Simulation summary

| Compound | Case | Functional | Remark | Result |
|---|---|---|---|---|
| amorphous ternary oxide containing indium and zinc in a mole ratio of 1 to 5 | Zn atom (bonded to 4 O; 3.89 Å from the defect) at an O vacancy holding one H (charge +1; as H on metal; the missing O was bonded to 4 Zn; nearest metals Zn at 1.9 Å, Zn at 2.0 Å, Zn at 2.2 Å, Zn at 2.3 Å and Zn at 2.7 Å) | LAK on r²SCAN geometries | such values missed their lab check; a learned potential made the glass | ⁶⁷Zn C_Q 35.9 MHz |
| amorphous Ga-Zn oxide (Ga:Zn = 1:2) | Zn atom (bonded to 3 O; to 4 O without the defect; 1.58 Å from the defect) at an O vacancy (charge 0; the missing O was bonded to 1 Ga and 2 Zn; nearest metals Zn at 1.6 Å, Zn at 1.6 Å, Ga at 1.6 Å, Zn at 3.3 Å and Zn at 3.4 Å) | HSE06 on r²SCAN geometries | such values missed their lab check; a learned potential made the glass | ⁶⁷Zn C_Q -15.8 MHz |
| amorphous In-Ga-Zn oxide (In:Ga:Zn = 1:3:6) | Zn atom (bonded to 5 O; 3.63 Å from the defect) at interstitial H (charge -1; as H on metal; nearest metals Zn at 1.7 Å, Ga at 1.7 Å, Zn at 2.5 Å, Zn at 2.9 Å and Zn at 3.1 Å) | DFT-r2SCAN | such values missed their lab check; a learned potential made the glass; usually not the lowest form at this charge | ⁶⁷Zn C_Q -21.4 MHz; quadrupole asymmetry parameter η 0.60 |
| amorphous In-Zn oxide (In:Zn = 1:2) | Zn atom (bonded to 4 O at 1.96 to 2.04 Å), defect-free, quenched sample 6 | HSE06 on r²SCAN geometries | such values missed their lab check; a learned potential made the glass | ⁶⁷Zn C_Q -6.6 MHz |
| amorphous InGaZnO4 quenched at 270 K/ps | Zn atom (bonded to 3 O and 1 H; to 4 O without the defect; 1.73 Å from the defect) at an O vacancy holding one H (charge -1; as H on metal; the missing O was bonded to 1 In, 1 Ga and 2 Zn; nearest metals Ga at 1.7 Å, Zn at 1.9 Å, In at 2.1 Å, Zn at 2.2 Å and Zn at 3.4 Å) | LAK on r²SCAN geometries | such values missed their lab check; a learned potential made the glass; metals trap two of the electrons, and in HSE06 such forms are almost never as stable as charge +1 | ⁶⁷Zn C_Q 31.9 MHz |
| amorphous ternary oxide containing gallium and zinc in a mole ratio of 1 to 1 | Zn atom (bonded to 4 O; to 5 O without the defect; 2.06 Å from the defect) at an O vacancy (charge +2; the missing O was bonded to 2 Ga and 1 Zn; nearest metals Zn at 2.1 Å, Ga at 2.1 Å, Ga at 2.5 Å, Ga at 3.1 Å and Ga at 3.7 Å) | HSE06 on r²SCAN geometries | such values missed their lab check; a learned potential made the glass; includes a lasting rearrangement of the glass | ⁶⁷Zn C_Q 19.5 MHz |
| amorphous InGaZnO_x (In/Ga/Zn molar ratio 2/1/1) | Zn atom (bonded to 6 O; 3.53 Å from the defect) at interstitial H (charge -1; as a hydroxyl; nearest metals Ga at 2.2 Å, Zn at 2.3 Å, In at 2.4 Å, In at 3.0 Å and In at 3.0 Å) | LAK on r²SCAN geometries | such values missed their lab check; a learned potential made the glass; it may ionize in a larger cell; metals trap two of the electrons, and in HSE06 such forms are almost never as stable as charge +1 | ⁶⁷Zn C_Q 10.5 MHz |
| amorphous ternary oxide containing indium and zinc in a mole ratio of 2 to 1 | Zn atom (bonded to 5 O; to 4 O without the defect; 3.02 Å from the defect) at interstitial H (charge +1; as a hydroxyl; nearest metals Zn at 2.4 Å, In at 2.6 Å, In at 2.7 Å, In at 2.7 Å and Zn at 3.0 Å) | DFT-r2SCAN | such values missed their lab check; a learned potential made the glass; includes a lasting rearrangement of the glass | ⁶⁷Zn C_Q -30.1 MHz; quadrupole asymmetry parameter η 0.79 |
| amorphous ternary oxide containing gallium and zinc in a mole ratio of 2 to 1 | Zn atom (bonded to 4 O; 3.34 Å from the defect) at interstitial H (charge +1; as a hydroxyl; nearest metals Ga at 2.2 Å, Ga at 2.4 Å, Ga at 2.6 Å, Ga at 3.1 Å and Zn at 3.3 Å) | LAK on r²SCAN geometries | such values missed their lab check; a learned potential made the glass | ⁶⁷Zn C_Q 16.7 MHz |
| amorphous InGaZnO_x (In/Ga/Zn molar ratio 1/1/2) | Zn atom (bonded to 4 O; 3.58 Å from the defect) at interstitial H (charge -1; as H on metal; nearest metals Zn at 1.6 Å, Ga at 1.8 Å, Zn at 2.9 Å, Ga at 3.0 Å and Ga at 3.3 Å) | LAK on r²SCAN geometries | such values missed their lab check; a learned potential made the glass; usually not the lowest form at this charge; includes a lasting rearrangement of the glass | ⁶⁷Zn C_Q 22.5 MHz |
| amorphous In-Zn oxide (In:Zn = 1:3) | Zn atom (bonded to 4 O at 1.90 to 2.13 Å), defect-free, quenched sample 5 | DFT-r2SCAN | such values missed their lab check; a learned potential made the glass | ⁶⁷Zn C_Q 25.8 MHz; quadrupole asymmetry parameter η 0.35 |
| amorphous In-Ga-Zn oxide (In:Ga:Zn = 2:3:1) | Zn atom (bonded to 4 O; 2.16 Å from the defect) at an O vacancy (charge +2; the missing O was bonded to 2 Ga and 1 Zn; nearest metals Zn at 2.2 Å, In at 2.5 Å, Ga at 2.7 Å, Ga at 3.0 Å and Zn at 3.2 Å) | LAK on r²SCAN geometries | such values missed their lab check; a learned potential made the glass | ⁶⁷Zn C_Q 26.3 MHz |
| amorphous InGaZnO_x (In/Ga/Zn molar ratio 1/2/1) | Zn atom (bonded to 4 O; 3.25 Å from the defect) at an O vacancy (charge +2; the missing O was bonded to 2 Ga and 1 Zn; nearest metals Ga at 1.9 Å, Zn at 2.3 Å, Ga at 2.6 Å, Zn at 3.2 Å and Zn at 3.2 Å) | HSE06 on r²SCAN geometries | such values missed their lab check; a learned potential made the glass; the sign means little, as η is near 1 | ⁶⁷Zn C_Q -29.2 MHz |
| amorphous InGaZnO_x (In/Ga/Zn molar ratio 1/1/4) | Zn atom (bonded to 4 O; to 5 O without the defect; 2.74 Å from the defect) at an O vacancy holding one H (charge +1; as H on metal; the missing O was bonded to 2 Ga and 2 Zn; nearest metals Ga at 1.8 Å, Ga at 1.9 Å, Zn at 2.5 Å, Zn at 2.7 Å and Zn at 3.3 Å) | DFT-r2SCAN | such values missed their lab check; a learned potential made the glass; includes a lasting rearrangement of the glass | ⁶⁷Zn C_Q 20.8 MHz; quadrupole asymmetry parameter η 0.74 |
| amorphous ternary oxide containing gallium and zinc in a mole ratio of 5 to 1 | Zn atom (bonded to 4 O at 1.93 to 2.07 Å), quenched sample no. 4, free of defects | HSE06 on r²SCAN geometries | such values missed their lab check; a learned potential made the glass | ⁶⁷Zn C_Q 20.7 MHz |
| amorphous ternary oxide containing gallium and zinc in a mole ratio of 1 to 5 | Zn atom (bonded to 4 O; 3.09 Å from the defect) at interstitial H (charge +1; as a hydroxyl; nearest metals Ga at 2.4 Å, Zn at 2.4 Å, Zn at 2.5 Å, Ga at 2.6 Å and Zn at 2.7 Å) | DFT-r2SCAN | such values missed their lab check; a learned potential made the glass | ⁶⁷Zn C_Q -28.8 MHz; quadrupole asymmetry parameter η 0.46 |
| amorphous ternary oxide containing indium and zinc in a mole ratio of 1 to 1 | Zn atom (bonded to 4 O; 3.05 Å from the defect) at an O vacancy (charge +2; the missing O was bonded to 1 In and 3 Zn; nearest metals In at 1.9 Å, Zn at 2.2 Å, Zn at 2.6 Å, Zn at 3.0 Å and Zn at 3.3 Å) | HSE06 on r²SCAN geometries | such values missed their lab check; a learned potential made the glass; includes a lasting rearrangement of the glass | ⁶⁷Zn C_Q 50.5 MHz |
| amorphous In-Ga-Zn oxide (In:Ga:Zn = 2:1:3) | Zn atom (bonded to 4 O; 3.17 Å from the defect) at an O vacancy (charge 0; the missing O was bonded to 1 In and 3 Zn; nearest metals In at 1.4 Å, Zn at 1.9 Å, Zn at 2.0 Å, Zn at 2.2 Å and Zn at 3.2 Å) | HSE06 on r²SCAN geometries | such values missed their lab check; a learned potential made the glass | ⁶⁷Zn C_Q 16.6 MHz |
| amorphous In-Ga-Zn oxide (In:Ga:Zn = 3:1:2) | Zn atom (bonded to 4 O; 3.38 Å from the defect) at an O vacancy holding two H (charge 0; as two H on metals; the missing O was bonded to 1 In and 2 Zn; nearest metals Zn at 2.0 Å, In at 2.0 Å, Zn at 2.3 Å, In at 3.2 Å and Ga at 3.5 Å) | DFT-r2SCAN | such values missed their lab check; a learned potential made the glass | ⁶⁷Zn C_Q -30.6 MHz; quadrupole asymmetry parameter η 0.63 |
| amorphous InGaZnO_x (In/Ga/Zn molar ratio 1/4/1) | Zn atom (bonded to 4 O; 2.84 Å from the defect) at interstitial H (charge -1; as H on metal; nearest metals In at 1.7 Å, Ga at 2.6 Å, In at 2.7 Å, Ga at 2.8 Å and Zn at 2.8 Å) | LAK on r²SCAN geometries | such values missed their lab check; a learned potential made the glass; usually not the lowest form at this charge | ⁶⁷Zn C_Q 14.9 MHz |
| amorphous InGaZnO_x (In/Ga/Zn molar ratio 3/1/1) | Zn atom (bonded to 4 O; to 5 O without the defect; 2.59 Å from the defect) at an O vacancy (charge 0; the missing O was bonded to 2 In, 1 Ga and 1 Zn; nearest metals Ga at 1.4 Å, In at 2.0 Å, In at 2.2 Å, Zn at 2.6 Å and Ga at 3.2 Å) | HSE06 on r²SCAN geometries | such values missed their lab check; a learned potential made the glass; it may ionize in a larger cell | ⁶⁷Zn C_Q -28.9 MHz |
| amorphous InGaZnO_x (In/Ga/Zn molar ratio 3/2/1) | Zn atom (bonded to 5 O at 1.96 to 2.27 Å), quenched sample no. 3, free of defects | DFT-r2SCAN | such values missed their lab check; a learned potential made the glass | ⁶⁷Zn C_Q -19.2 MHz; quadrupole asymmetry parameter η 0.60 |